Simulation summary

r²SCAN+rVV10 predicts that the (001) surface of BaCuS3 (P21) (ending in S over S and Ba) has a workfunction of 4.8 eV.
DFT-r2SCAN gives the (110) surface plane of Eu<sub>2</sub>GeB<sub>2</sub>O<sub>8</sub> (#60) (outermost layer O (out of GeO<sub>2</sub>), subsurface GeO (out of GeO<sub>2</sub>) and BO, from the bulk band edges) an ionization potential of 7.3 eV.
r²SCAN on a learned potential's paths predicts that migration of the Cd vacancy in chalcopyrite CdGeP<sub>2</sub> (ion charge: 2, path: the easiest) has a migration barrier of 0.96 eV.
DFT-r2SCAN gives the (010) surface of SrCaLaBiO6 (Pc) (ending in O over O and SrO) a change in distance of the outermost O atoms from the slab midplane on relaxation of -0.41 Å.
DFT-HSE06 predicts that Pr on the Rb site in Rb<sub>3</sub>Pr<sub>3</sub>P<sub>4</sub>S<sub>16</sub> (#2) (2i position, fractional coordinates 0.23, 0.42, 0.65) (remark: further charges may be stable; 4f levels left out) has an E(2+/0) - E<sub>VBM</sub> of 2.03 eV and an E<sub>CBM</sub> - E(2+/0) of 1.24 eV.
r²SCAN+rVV10 with HSE06 band edges predicts that a N-on-S substitution in MgHgCd<sub>2</sub>S<sub>4</sub> (#121) has an unpaired electron number in the q = +3 state of 2, an unpaired electron number in the q = +2 state of 1, an unpaired electron number in the q = +1 state of 0.00 and an unpaired electron number in the q = -1 state of 0.00.
RPA+ on HSE06's orbitals gives a neutral O vacancy in LaAlO3 (rhombohedral, charge 0) (remark: this method missed its lab check) a formation energy referenced to half an isolated O<sub>2</sub> molecule of 6.89 eV.
r²SCAN with HSE06 band edges predicts that a vacant Si site in Ba<sub>3</sub>SiO<sub>5</sub> (#140) (remark: further charges may be stable) has a zero-phonon line for electron capture in charge state -3 of 3.05 eV, a reorganization energy for electron capture by the q = -3 defect of 0.93 eV, a mean energy of the phonons coupled to electron capture by a center of charge -3 of 40 meV, a lower bound on the HR factor for electron capture at charge -3 of 23.2, a classical ΔE<sub>b</sub> for nonradiative electron capture at charge -3 of 1.21 eV and a peak emission energy E<sub>em</sub> for electron capture at charge -3 (if radiative) of 2.12 eV.
DFT-r2SCAN gives a dilute Bi solute in Ta<sub>2</sub>GaC MAX phase (#194) (remark: it replaces Ga) a heat of solution ΔH<sub>sol</sub> at the solubility limit of 1.99 eV and a solute relaxation volume of 9.0 Å³ per solute atom.
DFT-r2SCAN predicts that a dilute Ga solute in hexagonal WC (remark: it replaces W; with a chemical potential of -0.35 eV for the replaced atom) has an E<sub>sol</sub> relative to the pure solute element of 4.43 eV.
DFT-r2SCAN gives the (001) surface plane of Ta<sub>3</sub>P (#86) (outermost layer a half-occupied layer of TaP, subsurface 2 Ta) a change in distance of the outermost P atoms from the slab midplane on relaxation of 0.00 Å and a change in distance of the outermost Ta atoms from the slab midplane on relaxation of -0.29 Å.
r²SCAN with HSE06 band edges gives N on O's site in Sr2ScSbO6 (P21/c) (site 4e at 0.31 0.23 0.03) an unpaired electron number in the q = +1 state of 2, an unpaired electron number in the q = 0 state of 1 and an unpaired electron number in the q = -1 state of 0.00.